DFT results

zinc-blende CdTe in F-43m by r²SCAN -> vertical energy gap from the conduction band edge to the next band up 3.92 eV, minimum energy spacing between the highest and second-highest valence bands near the band edge 0.00 eV, smallest principal effective mass of holes 0.60 m_e, highest hole effective mass in any crystal direction 0.60 m_e, magnitude of the exchange splitting of the valence band edge 0.00 eV, VB1–VB2 splitting at the VBM 0.00 eV [observed: hole mass 0.66 m_e (zincblende, 77 K)]
orthorhombic SrSnO$_{3}$ in Pnma by r²SCAN -> vertical energy gap from the conduction band edge to the next band up 3.16 eV, minimum energy spacing between the highest and second-highest valence bands near the band edge 0.00 eV, smallest principal effective mass of holes 1.93 m_e, highest hole effective mass in any crystal direction 2.35 m_e, magnitude of the exchange splitting of the valence band edge 0.00 eV, VB1–VB2 splitting at the VBM 0.00 eV
ScIn2Cl5 in C2/c by r2SCAN+rVV10 -> vertical energy gap from the conduction band edge to the next band up 0.17 eV, minimum energy spacing between the highest and second-highest valence bands near the band edge 0.04 eV, smallest principal effective mass of holes 0.95 m_e, highest hole effective mass in any crystal direction 5.39 m_e, magnitude of the exchange splitting of the valence band edge 0.00 eV, VB1–VB2 splitting at the VBM 0.18 eV
Ag$_{2}$SiTe$_{2}$S in Cmc2$_{1}$ by r2SCAN+rVV10 -> vertical energy gap from the conduction band edge to the next band up 0.45 eV, minimum energy spacing between the highest and second-highest valence bands near the band edge 0.18 eV, smallest principal effective mass of holes 0.36 m_e, highest hole effective mass in any crystal direction 2.45 m_e, magnitude of the exchange splitting of the valence band edge 0.00 eV, VB1–VB2 splitting at the VBM 0.42 eV